Simulation summary

At the HISS level, C on O's site next to interstitial H in HfZrO4 (Pc) (on the O site with 1 Hf + 2 Zr neighbours at a mean 2.11 Å, net spin 0 μB at charge +3 and 1 μB at charge +2, in a metastable form at charge +2) (remark: it has rearranged away from the named sites; one charge is never the lowest (negative U); such values missed their lab check) shows an E_rel (q = +3, from the q = +2 geometry) of 2.94 eV, a mean number of phonons emitted (Huang–Rhys factor) on relaxing in charge state +3 from the charge +2 geometry of 40, an effective harmonic phonon energy of the q = +3 potential energy curve in the +3/+2 configuration coordinate diagram of 73 meV, an E_rel (q = +2, from the q = +3 geometry) of 2.46 eV, a mean number of phonons emitted (Huang–Rhys factor) on relaxing in charge state +2 from the charge +3 geometry of 52 and an effective harmonic phonon energy of the q = +2 potential energy curve in the +3/+2 configuration coordinate diagram of 45 meV. At the HISS level, F on O's site in hexagonal La2O3 (P-3m1) (on the O site with 6 La neighbours at a mean 2.73 Å, net spin 0 μB at charge +1 and 1 μB at charge 0) (remark: from an extrapolated curve; such values missed their lab check) shows an E_rel (q = 0, from the q = +1 geometry) of 0.87 eV and a mean number of phonons emitted (Huang–Rhys factor) on relaxing in charge state 0 from the charge +1 geometry of 25. At the HSE06 level, a V_O-Si_Hf pair in m-hafnium(IV) oxide (O site with 3 Hf ligands, mean bond length 2.08 Å, net spin moment 0 μB when the charge is 0 and 1 μB when it is -1) (remark: such values missed their lab check) shows an E_rel (q = 0, from the q = -1 geometry) of 1.19 eV. At the HSE06 level, Co on Al's site in wurtzite AlN (P63mc) (net spin 5 μB at charge +1 and 4 μB at charge 0) (remark: such values missed their lab check) shows an E_rel (q = +1, from the q = 0 geometry) of 0.53 eV, a mean number of phonons emitted (Huang–Rhys factor) on relaxing in charge state +1 from the charge 0 geometry of 6.0, an effective harmonic phonon energy of the q = +1 potential energy curve in the +1/0 configuration coordinate diagram of 77 meV, an E_rel (q = 0, from the q = +1 geometry) of 0.55 eV, a mean number of phonons emitted (Huang–Rhys factor) on relaxing in charge state 0 from the charge +1 geometry of 6.2 and an effective harmonic phonon energy of the q = 0 potential energy curve in the +1/0 configuration coordinate diagram of 80 meV. At the DD-r²SCAN level, interstitial O in cubic Y2O3 (Ia-3) (net spin 0 μB at charge 0 and 1 μB at charge -1, in a metastable form at charge 0) (remark: a lower electronic state was found; one charge is never the lowest (negative U); such values missed their lab check) shows an E_rel (q = 0, from the q = -1 geometry) of 3.22 eV. At the HISS level, O_F in fluorite calcium difluoride (spin magnetic moments of 0 and 1 μB in charge states +1 and 0, respectively) (remark: a lower electronic state was found; such values missed their lab check) shows an E_rel (q = +1, from the q = 0 geometry) of 3.74 eV and an E_rel (q = 0, from the q = +1 geometry) of 6.23 eV. According to r²SCAN, Tc on Ge's site in rutile GeO2 (P42/mnm) (net spin 1 μB at charge +2 and 2 μB at charge +1) (remark: such values missed their lab check) has an E_rel (q = +2, from the q = +1 geometry) of 0.65 eV, a mean number of phonons emitted (Huang–Rhys factor) on relaxing in charge state +2 from the charge +1 geometry of 8.5, an effective harmonic phonon energy of the q = +2 potential energy curve in the +2/+1 configuration coordinate diagram of 66 meV, an E_rel (q = +1, from the q = +2 geometry) of 0.69 eV, a mean number of phonons emitted (Huang–Rhys factor) on relaxing in charge state +1 from the charge +2 geometry of 8.9 and an effective harmonic phonon energy of the q = +1 potential energy curve in the +2/+1 configuration coordinate diagram of 69 meV. At the r²SCAN level, interstitial H in MgO (Fm-3m) (net spin 0 μB at charge +1 and 1 μB at charge 0) (remark: one charge is never the lowest (negative U); such values missed their lab check) shows an E_rel (q = +1, from the q = 0 geometry) of 3.55 eV. At the DD-r²SCAN level, N_O in α-aluminum(III) oxide (spin magnetic moments of 0 and 1 μB in charge states +1 and 0, respectively) (remark: the spin is unsure; a lower electronic state was found; such values missed their lab check) shows an E_rel (q = +1, from the q = 0 geometry) of 2.14 eV and an E_rel (q = 0, from the q = +1 geometry) of 5.49 eV. According to r²SCAN, a V_O-Zr_Si pair in alpha-quartz silicon(IV) oxide (spin magnetic moments of 1 and 0 μB in charge states +1 and 0, respectively) (remark: one charge is never the lowest (negative U); such values missed their lab check) has an E_rel (q = +1, from the q = 0 geometry) of 1.35 eV, a mean number of phonons emitted (Huang–Rhys factor) on relaxing in charge state +1 from the charge 0 geometry of 30, an effective harmonic phonon energy of the q = +1 potential energy curve in the +1/0 configuration coordinate diagram of 37 meV, an E_rel (q = 0, from the q = +1 geometry) of 1.51 eV, a mean number of phonons emitted (Huang–Rhys factor) on relaxing in charge state 0 from the charge +1 geometry of 28 and an effective harmonic phonon energy of the q = 0 potential energy curve in the +1/0 configuration coordinate diagram of 46 meV. According to HISS, a Cl_i-C_Si pair in elemental silicon-I (spin magnetic moments of 0 and 1 μB in charge states +1 and 0, respectively) (remark: from an extrapolated curve; such values missed their lab check) has an E_rel (q = 0, from the q = +1 geometry) of 0.16 eV and a mean number of phonons emitted (Huang–Rhys factor) on relaxing in charge state 0 from the charge +1 geometry of 7.0. At the HSE06 level, As on Si's site next to a vacancy of Si in 4H-SiC (P63mc) (on the quasi-cubic site of Si and the quasi-cubic site of Si, net spin 2 μB at charge -1 and 1 μB at charge -2) (remark: the spin is unsure; such values missed their lab check) shows an E_rel (q = -1, from the q = -2 geometry) of 0.34 eV, a mean number of phonons emitted (Huang–Rhys factor) on relaxing in charge state -1 from the charge -2 geometry of 4.7, an effective harmonic phonon energy of the q = -1 potential energy curve in the -1/-2 configuration coordinate diagram of 64 meV, an E_rel (q = -2, from the q = -1 geometry) of 0.34 eV, a mean number of phonons emitted (Huang–Rhys factor) on relaxing in charge state -2 from the charge -1 geometry of 4.5 and an effective harmonic phonon energy of the q = -2 potential energy curve in the -1/-2 configuration coordinate diagram of 67 meV.